InAl2P2Sb (P3m1) was studied in PET-MAD-S 1.6 (machine-learned potential), where its formation energy equals -0.4 eV/atom. GeSi₃C₃Sn (Cm, No. 8) was studied in GGA-PBEsol, where its formation energy equals 0.4 eV/atom. ZnGeN₂ (zinc germanium dinitride) (R3m, No. 160) was studied in GGA-PBEsol, where its formation energy equals -0.1 eV/atom. Within PET-OMat-S (machine-learned potential), ZrTaAlC (P-3m1) is found to have a formation energy of -0.6 eV/atom. LuGaAl₂O₆ (R3, No. 146) was studied in GGA-PBE, where its formation energy equals -2.8 eV/atom. Fe₂PdNiB₄ (Pm, No. 6) was studied in LDA, where its formation energy equals -0.3 eV/atom. Lu₄InNbO₁₀ (Cc, No. 9) was studied in SevenNet-0+D3(BJ) (machine-learned potential), where its formation energy equals -3.1 eV/atom. Within LDA, Ba₃RhNbO₇ (I4mm, No. 107) (remark: doubtful: it includes the strain energy of another functional's geometry) is found to have a formation energy of -2.8 eV/atom. Ca6TiO8 (Fm-3m) was studied in GGA-PBEsol, where its formation energy equals -3.1 eV/atom. Within LDA, Zn5S3Te2 (I4/mmm) is found to have a formation energy of -0.4 eV/atom. Within PW91, spinel MgLu₂Se₄ (remark: doubtful: it includes the strain energy of another functional's geometry) is found to have a formation energy of -1.7 eV/atom. Within PBE+U, Eu₃Co₄Si₄ (Immm, No. 71) is found to have a formation energy of -0.4 eV/atom. Li3Mn2Si (Fd-3m) was studied in GGA-PBE, where its formation energy equals 0.0 eV/atom. Within GGA-PBEsol, Co2NI (P3m1) is found to have a formation energy of 0.3 eV/atom. CoCuAl₄O₈ (F4̄3m, No. 216) was studied in GGA-PBEsol, where its formation energy equals -2.4 eV/atom. MnFe2CoNi8 (P4/mmm) was studied in GGA-PBEsol (remark: doubtful: it includes the strain energy of another functional's geometry), where its formation energy equals 0.0 eV/atom. HfMn₄Al₈ (I4/mmm, No. 139) was studied in LDA (remark: doubtful: it includes the strain energy of another functional's geometry), where its formation energy equals -0.3 eV/atom. Within PBE+D3(BJ), HfCl3 (P63/mcm) is found to have a formation energy of -1.8 eV/atom. Experiment gives HfCl3 (phase not stated) a formation enthalpy of -778 kJ/mol. Within r²SCAN, CaF₂ (calcium difluoride) (Pmc2₁, No. 26) (remark: doubtful: it includes the strain energy of another functional's geometry) is found to have a formation energy of -4.0 eV/atom. As measured, CaF2 (Fm-3m) has a formation enthalpy of -1220 kJ/mol (298 K). Within MACE-MPA-0+D3(BJ) (machine-learned potential), GaAl3O6 (R3) is found to have a formation energy of -3.0 eV/atom. Within GGA-PBEsol, NbZrWN3 (I4mm) (remark: doubtful: it includes the strain energy of another functional's geometry) is found to have a formation energy of -1.2 eV/atom. Sn₃SSe₂ (P3̄m1, No. 164) was studied in GGA-PBEsol, where its formation energy equals -0.5 eV/atom. Within PET-OMat-S (machine-learned potential), HfTaCo6Al4 (Pmm2) is found to have a formation energy of -0.5 eV/atom. Within PBE+D4, AuAg₃ (P6₃/mmc, No. 194) (remark: doubtful: it includes the strain energy of another functional's geometry) is found to have a formation energy of 0.0 eV/atom. HfNbVSi₆ (P2, No. 3) was studied in GGA-PBE, where its formation energy equals -0.5 eV/atom. Within r²SCAN, Hf₂Zr₃O₁₀ (I4/mmm, No. 139) (remark: doubtful: it includes the strain energy of another functional's geometry) is found to have a formation energy of -3.8 eV/atom. Ni3Cu3Sn2 (Pm) was studied in GGA-PBEsol, where its formation energy equals -0.1 eV/atom. CoPdCu (P3m1, No. 156) was studied in MACE-MPA-0 (machine-learned potential), where its formation energy equals 0.1 eV/atom. Within MACE-MPA-0 (machine-learned potential), RuCoPtSi₆ (Cmcm, No. 63) is found to have a formation energy of -0.4 eV/atom. Au5Zn (R32) was studied in GGA-PBE, where its formation energy equals -0.1 eV/atom. Within LDA, SnGe₂O₆ (C222, No. 21) is found to have a formation energy of -1.7 eV/atom. HfTi₅C₃N₃ (Pm, No. 6) was studied in PET-OMat-S (machine-learned potential), where its formation energy equals -1.4 eV/atom.